First-principles data

| Compound | Symmetry | Method | Remark | Result |
|---|---|---|---|---|
| Cu₂CdSiTeS₃ | Cm | DFT-PBEsol | doubtful | hole effective mass (harmonic mean over directions) 0.716 m_e |
| Sc₂Se₂Te | Immm | AK13 | - | hole effective mass (harmonic mean over directions) 0.325 m_e |
| MgZnCd2S3Se | Cm | DFT (LDA) | - | hole effective mass (harmonic mean over directions) 0.305 m_e |
| Sn3ZnSe4 | Amm2 | vdW-DF2 | doubtful: the gap is so narrow that the bands may be inverted | hole effective mass (harmonic mean over directions) 0.329 m_e |
| V₂RuNiSn₂ | I4̄2d | r2SCAN+rVV10 | doubtful: the gap is so narrow that the bands may be inverted | hole effective mass (harmonic mean over directions) 0.562 m_e |
| Li2PbGeSe4 | I-42m | MS0 | - | hole effective mass (harmonic mean over directions) 0.460 m_e |
| Sr₂Ga₂Si₂PN₅ | P1 | r2SCAN+SOC | - | hole effective mass (harmonic mean over directions) 1.196 m_e |
| TiSi₂C₃ | P3m1 | WC | doubtful | hole effective mass (harmonic mean over directions) 0.746 m_e |
| ordered AlP₀.₆As₀.₄ | R3m | DFT-r2SCAN | - | hole effective mass (harmonic mean over directions) 0.331 m_e |
| In₃PAs₂ | Cmc2₁ | DFT-r2SCAN | - | hole effective mass (harmonic mean over directions) 0.096 m_e |
| Al₃Y₂GaN₆ | P6̄m2 | DFT-PBEsol | - | hole effective mass (harmonic mean over directions) 1.429 m_e; arithmetic mean of the Voigt and Reuss shear moduli 63.99 GPa; Hill Young's modulus E_H 169.3 GPa; C11 206.2 GPa; C12 153.7 GPa |
| Sr6PbO8 | Fm-3m | mBJ | - | hole effective mass (harmonic mean over directions) 5.958 m_e |
| MgCd₄Te₂Se₃ | P1 | AM05 | - | hole effective mass (harmonic mean over directions) 0.230 m_e |
| ordered In₀.₂₅Al₀.₇₅N | Pm | DFT (LDA) | - | hole effective mass (harmonic mean over directions) 0.731 m_e |
| Sr₄MgS₅ | I4/mmm | WC | - | hole effective mass (harmonic mean over directions) 0.554 m_e |
| SrBiBO₄ | C2/m | DFT (LDA) | - | hole effective mass (harmonic mean over directions) 4.341 m_e |
| Sr₃OS₂ | P3̄m1 | DFT-PBEsol | - | hole effective mass (harmonic mean over directions) 0.574 m_e; arithmetic mean of the Voigt and Reuss shear moduli 34.50 GPa; Hill Young's modulus E_H 87.18 GPa; C11 97.91 GPa; C12 45.57 GPa |
| CdHg₃H₄Br₄ | P1 | DFT-PBEsol | doubtful | hole effective mass (harmonic mean over directions) 4.480 m_e |
| AlSbSiSe | P3m1 | r2SCAN+D4 | - | hole effective mass (harmonic mean over directions) 0.395 m_e |
| CaAs2N4 | Cc | optB88-vdW | doubtful | hole effective mass (harmonic mean over directions) 1.211 m_e |
| Pb₂HfZrO₆ | Imm2 | mBJ | - | hole effective mass (harmonic mean over directions) 1.562 m_e |
| Pb₅GeSe₆ | C2/m | DFT-r2SCAN | doubtful | hole effective mass (harmonic mean over directions) 0.125 m_e |
| ZrMn2O6 | P-31m | r2SCAN+rVV10 | not the ground state | hole effective mass (harmonic mean over directions) 1.593 m_e; largest single-site spin moment (m_max) 2.602 μ_B |
| Mg₂SnGeP₄ | I4̄ | DFT-r2SCAN | - | hole effective mass (harmonic mean over directions) 0.336 m_e |
| HgGa₂Se₂ | R3̄m | DFT (LDA) | doubtful: it relaxed to a cell whose proportions differ from the given one's by over 8% | hole effective mass (harmonic mean over directions) 0.159 m_e |
| ordered MgSe₀.₅Te₀.₅ | P4/mmm | GLLB-SC | doubtful | hole effective mass (harmonic mean over directions) 0.387 m_e |
| Tl₄AgBr₃I₂ | C2/m | DFT-PBEsol | - | hole effective mass (harmonic mean over directions) 0.857 m_e; arithmetic mean of the Voigt and Reuss shear moduli 6.59 GPa; Hill Young's modulus E_H 17.41 GPa; VRH Poisson's ratio 0.321; v_L (polycrystal) 1.908 km s⁻¹ |
| CdZn5Te6 | R3m | DFT-PBEsol | - | hole effective mass (harmonic mean over directions) 0.258 m_e; arithmetic mean of the Voigt and Reuss shear moduli 21.61 GPa; Hill Young's modulus E_H 56.39 GPa; C11 78.57 GPa; C12 35.31 GPa |
| CsNa₄CuO₂Se | P4/mmm | PBEsol+U | - | hole effective mass (harmonic mean over directions) 0.564 m_e |
| ordered AlAs₀.₂₅Sb₀.₇₅ | I4̄2m | DFT-HSE06 | - | hole effective mass (harmonic mean over directions) 0.211 m_e |
| NaSrZnBi | F4̄3m | vdW-DF2 | doubtful | hole effective mass (harmonic mean over directions) 0.242 m_e |
| Ca₂SbI | R3̄m | DFT-PBEsol | - | hole effective mass (harmonic mean over directions) 0.451 m_e; arithmetic mean of the Voigt and Reuss shear moduli 16.28 GPa; Hill Young's modulus E_H 40.88 GPa; C11 54.14 GPa; C12 18.41 GPa |